{"compound": "Sc2Te5O13", "space_group": "P-1", "method": "HSE06+D3", "enthalpy of formation [eV atom⁻¹]": -1.7}
{"compound": "pseudobrookite Sc2TiO5(110) surface", "method": "r2SCAN", "surface formation energy [J/m2]": 0.9}
{"compound": "Cu2HgSnTe4", "space_group": "I-42m", "method": "r2SCAN+rVV10", "mass density [g/cm³]": 6.68, "energy relative to competing phases [meV atom⁻¹]": 2, "cohesive energy of the solid [eV atom⁻¹]": 2.98, "Fermi-level density of states [per eV per atom]": 0.03, "lab value": "density = 6.81 g/cm³ (tetragonal, calculated from X-ray cell)"}
{"compound": "FeCo5Al4", "space_group": "P4/mmm", "system": "(105) surface", "method": "r2SCAN", "work function φ [eV]": 4.8}
{"compound": "Ta3B2(111) surface", "space_group": "P4/mbm", "method": "PBEsol", "surface formation energy [J/m2]": 3.6}
{"compound": "CuGePSe", "space_group": "R3m", "method": "r2SCAN+rVV10", "compression modulus [GPa]": 81}
{"compound": "HgCd4S5", "space_group": "I-4", "method": "HSE06+D3", "volume [Å³/atom]": 25}
{"compound": "Tb5Se4", "space_group": "R-3m", "method": "r2SCAN", "remark": "4f moments left out; the magnetic order is undecided", "largest atomic magnetic moment [μB]": 0.11, "Js [T]": 0.02, "absolute DOS spin polarization at EF [%]": 2, "magnetic energy difference ΔE = E_other − EFM (lowest-energy other order) [meV per magnetic atom]": 3}
{"compound": "LaNi3Cu2", "space_group": "P6/mmm", "system": "(10-11) surface, no spin", "method": "r2SCAN", "surface formation energy [J/m2]": 1.8}
{"compound": "MnRh2O4", "space_group": "Fd-3m", "method": "HSE06", "calculated energy gap [eV]": 2.8}
{"compound": "Co4In13", "space_group": "C2/m", "method": "r2SCAN", "mass density [g/cm³]": 8.06, "energy relative to competing phases [meV atom⁻¹]": 106, "cohesive energy of the solid [eV atom⁻¹]": 2.85, "Fermi-level density of states [per eV per atom]": 0.45}
{"compound": "FePt2(103) surface", "space_group": "I4/mmm", "method": "r2SCAN", "surface formation energy [J/m2]": 1.8}